Computed values

Formula & Case & Functional & Remark & Quadrupolar coupling C_Q(²H) [MHz] & Electric field gradient asymmetry parameter \\
\hline
amorphous oxide with a metal composition of In:Ga:Zn = 1:4:1 & H atom (neighbours In at 1.83 Å (which has 5 O), Ga at 1.84 Å (4 O); nearest O at 2.32 and 2.53 Å) at an O vacancy holding two H (charge 0; as two H on metals; the missing O was bonded to 1 In, 1 Ga and 2 Zn; nearest metals Zn at 1.9 Å, Zn at 2.0 Å, In at 2.2 Å, Ga at 2.3 Å and Ga at 3.6 Å) & HSE06 on r2SCAN geometries & such values missed their lab check, which had only other elements; a learned potential made the glass; includes a lasting rearrangement of the glass & 0.070 & 0.09 \\
amorphous In-Ga-Zn oxide (In:Ga:Zn = 3:1:1) & H atom (neighbours Zn at 1.63 Å (which has 3 O), Ga at 1.79 Å (4 O); nearest O at 2.47 and 2.49 Å) at interstitial H (charge -1; as H on metal; nearest metals Zn at 1.6 Å, Ga at 1.8 Å, In at 3.1 Å, In at 3.3 Å and In at 3.3 Å) & HSE06 on r2SCAN geometries & such values missed their lab check, which had only other elements; a learned potential made the glass; usually not the lowest form at this charge & 0.069 & 0.34 \\
amorphous oxide with a metal composition of In:Ga:Zn = 5:1:6 & H atom (of a hydroxyl; nearest O at 0.971 and 2.31 Å; its O has Zn at 1.99 Å (which has 4 O), Zn at 1.99 Å (4 O), In at 2.49 Å (4 O)) at interstitial H (charge -1; as a hydroxyl; nearest metals Zn at 2.4 Å, Zn at 2.4 Å, In at 2.6 Å, In at 2.7 Å and Ga at 3.1 Å) & DFT-r2SCAN & such values missed their lab check, which had only other elements; a learned potential made the glass; it may ionize in a larger cell; metals trap two of the electrons, and in HSE06 such forms are almost never as stable as charge +1 & 0.286 & 0.06 \\
amorphous oxide of In and Zn in the atomic ratio 1:5 & H atom (of a hydroxyl; nearest O at 1.032 and 1.47 Å; its O has Zn at 1.97 Å (which has 4 O), Zn at 2.01 Å (4 O), Zn at 2.02 Å (4 O)) at interstitial H (charge +1; as a hydroxyl; nearest metals Zn at 2.3 Å, Zn at 2.3 Å, Zn at 2.6 Å, Zn at 2.6 Å and Zn at 2.7 Å) & HSE06 on r2SCAN geometries & such values missed their lab check, which had only other elements; a learned potential made the glass & 0.128 & 0.11 \\
Ga2O3 in the amorphous state & H atom (of a hydroxyl; nearest O at 0.988 and 1.63 Å; its O has Ga at 1.96 Å (which has 5 O), Ga at 1.99 Å (5 O)) at interstitial H (charge -1; as a hydroxyl; nearest metals Ga at 2.4 Å, Ga at 2.6 Å, Ga at 2.6 Å, Ga at 2.7 Å and Ga at 2.8 Å) & HSE06 on r2SCAN geometries & such values missed their lab check, which had only other elements; a learned potential made the glass; metals trap two of the electrons; includes a lasting rearrangement of the glass & 0.218 & 0.04 \\
amorphous oxide of In and Ga in the atomic ratio 1:5 & H atom (of a hydroxyl; nearest O at 0.986 and 1.62 Å; its O has Ga at 1.86 Å (which has 4 O), In at 2.11 Å (6 O)) at interstitial H (charge -1; as a hydroxyl; nearest metals Ga at 2.2 Å, Ga at 2.4 Å, In at 2.7 Å, In at 3.0 Å and Ga at 3.2 Å) & HSE06 on r2SCAN geometries & such values missed their lab check, which had only other elements; a learned potential made the glass; metals trap two of the electrons, and in HSE06 such forms are almost never as stable as charge +1; includes a lasting rearrangement of the glass & 0.224 & 0.05 \\
amorphous oxide with a metal composition of In:Ga:Zn = 2:1:1 & H atom (neighbours Zn at 1.68 Å (which has 4 O), Ga at 1.73 Å (3 O), In at 2.30 Å (5 O); nearest O at 2.40 and 2.41 Å) at an O vacancy holding one H (charge -1; as H on metal; the missing O was bonded to 1 In, 1 Ga and 1 Zn; nearest metals Ga at 1.5 Å, In at 1.9 Å, Zn at 2.4 Å, Ga at 3.4 Å and Ga at 3.6 Å) & DFT-r2SCAN & such values missed their lab check, which had only other elements; a learned potential made the glass; it may ionize in a larger cell; metals trap two of the electrons, and in HSE06 such forms are almost never as stable as charge +1 & 0.069 & 0.34 \\
amorphous In-Ga oxide (In:Ga = 1:1) & H atom (neighbours Ga at 1.60 Å (which has 3 O), Ga at 1.97 Å (5 O); nearest O at 2.47 and 2.49 Å) at an O vacancy with one H 2.1 Å away (charge -1; as H on metal; the missing O was bonded to 3 Ga; the metals nearest to the vacant site are Ga at 1.7 Å, In at 1.7 Å, Ga at 2.7 Å, Ga at 3.3 Å and Ga at 3.4 Å) & DFT-r2SCAN & such values missed their lab check, which had only other elements; a learned potential made the glass; metals trap two of the electrons, and in HSE06 such forms are almost never as stable as charge +1; includes a lasting rearrangement of the glass & 0.077 & 0.17 \\
amorphous oxide of In and Ga in the atomic ratio 2:1 & H atom (of a hydroxyl; nearest O at 0.990 and 1.84 Å; its O has Ga at 1.96 Å (which has 5 O), Ga at 2.28 Å (5 O), In at 2.28 Å (6 O)) at interstitial H (charge +1; as a hydroxyl; nearest metals Ga at 2.4 Å, In at 2.6 Å, Ga at 2.7 Å, In at 2.7 Å and Ga at 2.8 Å) & HSE06 on r2SCAN geometries & such values missed their lab check, which had only other elements; a learned potential made the glass & 0.221 & 0.07 \\
amorphous oxide of Ga and Zn in the atomic ratio 1:5 & H atom (neighbours Zn at 1.65 Å (which has 3 O), Zn at 1.70 Å (3 O), Zn at 2.09 Å (2 O); nearest O at 2.63 and 2.64 Å) at an O vacancy holding one H (charge -1; as H on metal; the missing O was bonded to 4 Zn; nearest metals Zn at 1.6 Å, Zn at 1.8 Å, Zn at 2.1 Å, Zn at 2.3 Å and Zn at 3.1 Å) & DFT-r2SCAN & such values missed their lab check, which had only other elements; a learned potential made the glass; it may ionize in a larger cell; metals trap two of the electrons, and in HSE06 such forms are almost never as stable as charge +1 & 0.050 & 0.87 \\
amorphous Ga-Zn oxide (Ga:Zn = 1:1) & H atom (neighbours Ga at 1.61 Å (which has 4 O), Ga at 2.03 Å (3 O); nearest O at 2.47 and 2.53 Å; H at 2.19 Å) at an O vacancy holding two H (charge 0; as two H on metals; the missing O was bonded to 2 Ga and 1 Zn; nearest metals Ga at 1.8 Å, Ga at 1.9 Å, Zn at 2.4 Å, Zn at 2.6 Å and Ga at 3.4 Å) & DFT-r2SCAN & such values missed their lab check, which had only other elements; a learned potential made the glass; includes a lasting rearrangement of the glass & 0.080 & 0.15 \\
amorphous oxide with a metal composition of In:Ga:Zn = 3:2:1 & H atom (neighbours Ga at 1.60 Å (which has 3 O), Zn at 1.62 Å (3 O); nearest O at 2.53 and 2.55 Å) at an O vacancy holding one H (charge +1; as H on metal; the missing O was bonded to 1 In, 1 Ga and 2 Zn; nearest metals Ga at 1.9 Å, Zn at 2.3 Å, In at 2.5 Å, Zn at 2.6 Å and Ga at 3.2 Å) & HSE06 on r2SCAN geometries & such values missed their lab check, which had only other elements; a learned potential made the glass; includes a lasting rearrangement of the glass & 0.091 & 0.44 \\
amorphous InGaZnO4 generated with a cooling rate of 3 K/ps & H atom (of a hydroxyl; nearest O at 1.021 and 1.56 Å; its O has Ga at 1.95 Å (which has 4 O), Zn at 2.05 Å (4 O), Zn at 2.11 Å (4 O)) at an O vacancy holding two H (charge +2; as one H on metal and a hydroxyl; the missing O was bonded to 2 In and 2 Zn; nearest metals In at 2.1 Å, In at 2.1 Å, Zn at 2.2 Å, Zn at 2.5 Å and Ga at 3.4 Å) & LAK on r2SCAN geometries & such values missed their lab check, which had only other elements; a learned potential made the glass & 0.142 & 0.06 \\
In2O3 in the amorphous state & H atom (neighbours In at 1.88 Å (which has 4 O), In at 1.95 Å (5 O); nearest O at 2.48 and 2.62 Å) at an O vacancy holding one H (charge +1; as H on metal; the missing O was bonded to 3 In; nearest metals In at 2.1 Å, In at 2.2 Å, In at 2.3 Å, In at 3.1 Å and In at 3.2 Å) & HSE06 on r2SCAN geometries & such values missed their lab check, which had only other elements; a learned potential made the glass & 0.055 & 0.19 \\
amorphous oxide of In and Zn in the atomic ratio 1:3 & H atom (neighbours Zn at 1.63 Å (which has 4 O), Zn at 1.71 Å (4 O); nearest O at 2.35 and 2.51 Å) at an O vacancy with one H 2.1 Å away (charge -1; as H on metal; the missing O was bonded to 2 In and 2 Zn; the metals nearest to the vacant site are Zn at 1.7 Å, In at 2.0 Å, Zn at 2.3 Å, In at 2.6 Å and Zn at 2.6 Å) & DFT-r2SCAN & such values missed their lab check, which had only other elements; a learned potential made the glass; it may ionize in a larger cell; metals trap two of the electrons, and in HSE06 such forms are almost never as stable as charge +1 & 0.088 & 0.09 \\
amorphous Ga-Zn oxide (Ga:Zn = 1:2) & H atom (neighbours Ga at 1.58 Å (which has 3 O), Zn at 1.90 Å (3 O); nearest O at 2.54 and 2.71 Å) at an O vacancy holding one H (charge +1; as H on metal; the missing O was bonded to 1 Ga and 2 Zn; nearest metals Ga at 1.7 Å, Zn at 2.0 Å, Zn at 2.1 Å, Ga at 3.0 Å and Zn at 3.4 Å) & HSE06 on r2SCAN geometries & such values missed their lab check, which had only other elements; a learned potential made the glass & 0.081 & 0.31 \\